O1-NiO2 by r2SCAN+U+rVV10 -> modulus of elasticity in shear 54 GPa, E 134 GPa
W3TeO12 (P1) by r²SCAN -> modulus of elasticity in shear 77 GPa, E 165 GPa
CsI2 (I4/mmm) by r2SCAN+rVV10 -> modulus of elasticity in shear 5 GPa, E 12 GPa
CoBe3 (Immm) by r²SCAN -> modulus of elasticity in shear 145 GPa, E 340 GPa
YNi4Ge2 (P4_2/mnm) by r²SCAN -> modulus of elasticity in shear 64 GPa, E 168 GPa
Ta3S2 (Aem2) by r²SCAN -> modulus of elasticity in shear 76 GPa, E 191 GPa
ZrRh3Ge2 (P63/mmc) by r²SCAN -> modulus of elasticity in shear 76 GPa, E 203 GPa
Sm2W2C3 (C2/m) by r²SCAN -> modulus of elasticity in shear 106 GPa, E 264 GPa
CrCu48Sn15 (Fmm2) by r²SCAN -> modulus of elasticity in shear 44 GPa, E 119 GPa
TiTeS (P3m1) by r2SCAN+rVV10 -> modulus of elasticity in shear 22 GPa, E 53 GPa
Cu2ZnSiTe2Se2 (C2) by r2SCAN+rVV10 -> modulus of elasticity in shear 29 GPa, E 76 GPa
Li6Ni7 (R-3m) by r²SCAN -> modulus of elasticity in shear 39 GPa, E 100 GPa
CuMnCl3 (R-3) by r2SCAN+U+rVV10 -> modulus of elasticity in shear 13 GPa, E 33 GPa
CrFe11Si4 (R-3m) by r²SCAN -> modulus of elasticity in shear 74 GPa, E 196 GPa
Pt3In2 (P6_3/mmc) by r2SCAN+rVV10 -> modulus of elasticity in shear 67 GPa, E 176 GPa
Pd2S (Cmcm) by r²SCAN -> modulus of elasticity in shear 17 GPa, E 45 GPa